the palladium silver telluride Pd8AgTe2 (C2/m, No. 12) was studied in r2SCAN, where its states at the Fermi level equals 0.46 per eV per atom. YAu2In4 intermetallic (P21/m, No. 11) was studied in r2SCAN, where its states at the Fermi level equals 0.28 per eV per atom. Y2TiSi2 (P4/mbm) was studied in r2SCAN, where its states at the Fermi level equals 0.44 per eV per atom. the magnesium nickel germanide MgNiGe2 (P4/nmm, No. 129) was studied in r2SCAN, where its states at the Fermi level equals 0.30 per eV per atom. LaY2Rh9 intermetallic (R-3m, No. 166) was studied in r2SCAN, where its states at the Fermi level equals 0.91 per eV per atom. Within r2SCAN, La2YMg9 intermetallic (R-3m, No. 166) is found to have a states at the Fermi level of 0.75 per eV per atom. Within r2SCAN, the titanium niobium aluminum carbide TiNb3Al2C2 (P3m1, No. 156) is found to have a states at the Fermi level of 0.38 per eV per atom. Ce2S3F (Ibam, No. 72) was studied in r2SCAN, where its states at the Fermi level equals 1.65 per eV per atom. the zirconium ruthenium silicide Zr2RuSi2 (C2/m, No. 12) was studied in r2SCAN, where its states at the Fermi level equals 0.40 per eV per atom. the lanthanum magnesium nickel germanide La2MgNi3Ge4 (P-4m2, No. 115) was studied in r2SCAN, where its states at the Fermi level equals 0.45 per eV per atom. Within r2SCAN, Sr2Pd6Si (R-3m) is found to have a states at the Fermi level of 0.23 per eV per atom. Within r2SCAN, the nickel indium zirconium selenide NiInZrSe3 (Cmcm, No. 63) is found to have a states at the Fermi level of 0.35 per eV per atom. Within r2SCAN, the lanthanum yttrium copper arsenide LaYCu2As4 (P4mm, No. 99) is found to have a states at the Fermi level of 0.21 per eV per atom. Within r2SCAN, the lithium iridium palladium nitride Li2IrPdN (P4/mmm, No. 123) is found to have a states at the Fermi level of 0.26 per eV per atom. AuSb2Te (R-3m, No. 166) was studied in r²SCAN+rVV10, where its states at the Fermi level equals 0.50 per eV per atom. the nickel chromium selenide NiCrSe2 (P21/c, No. 14) was studied in r²SCAN+rVV10, where its states at the Fermi level equals 0.16 per eV per atom. the samarium cobalt germanide SmCo2Ge2 (I4/mmm, No. 139) was studied in r2SCAN, where its states at the Fermi level equals 0.52 per eV per atom. Within r2SCAN, Co3RuAl4 intermetallic (P4/mmm, No. 123) is found to have a states at the Fermi level of 0.24 per eV per atom. Within r2SCAN, Mg3WPd12 (P4/mmm) is found to have a states at the Fermi level of 0.67 per eV per atom. IrCu4Zn4 intermetallic (I4/mmm, No. 139) was studied in r2SCAN, where its states at the Fermi level equals 0.33 per eV per atom. the calcium titanium selenide CaTi4Se8 (R-3m, No. 166) was studied in r2SCAN, where its states at the Fermi level equals 0.52 per eV per atom. Sc2TiRh3 intermetallic (Cmmm, No. 65) was studied in r2SCAN, where its states at the Fermi level equals 0.73 per eV per atom. CaIr4Ge6 (I-42m) was studied in r2SCAN, where its states at the Fermi level equals 0.15 per eV per atom. Hf3Co5B2 (P4/mbm) was studied in r2SCAN, where its states at the Fermi level equals 0.28 per eV per atom.